{"compound": "HCOOH on Mo(321) precovered with 1.2 ethylbenzene molecules per nm²", "system": "1.67 nm² cell, PhEt: ethylbenzene", "method": "optB88-vdW//rev-vdW-DF2", "remark": "the same calculation in rev-vdW-DF2 missed its lab check on clean surfaces", "ΔE_ads (negative for stable adsorption) [eV]": -1.85}
{"compound": "CHF₃ adsorption on fluorinated bixbyite Y₂O₃(111), bridging F coverage 3.1 nm⁻²", "system": "coverage 0.52 × 10¹⁴ cm⁻², molecular state", "method": "ωB97M-V//r2SCAN+rVV10", "remark": "not checked against measurements", "binding energy to the surface (negative if bound) [eV]": -0.65}
{"compound": "Ru(EtCp)(dmpd) adsorbed on Ru(0001) precovered with 7.5 CO per nm²", "system": "1.59 nm² cell, dmpd: 2,4-dimethylpentadienyl", "method": "r2SCAN+rVV10//rev-vdW-DF2", "remark": "the same calculation in rev-vdW-DF2 missed its lab check on clean surfaces", "ΔE_ads (negative for stable adsorption) [eV]": -2.26, "adsorption energy relative to that on the clean surface (positive = destabilized) [eV]": -0.33}
{"compound": "CH₃OH on the (111) surface of rhodium precovered with 9.9 fluorine atoms per nm²", "system": "surface cell area 1.01 nm²", "method": "rev-vdW-DF2", "remark": "this method missed its lab check on clean surfaces", "ΔE_ads (negative for stable adsorption) [eV]": -1.60, "adsorption energy relative to that on the clean surface (positive = destabilized) [eV]": -0.94}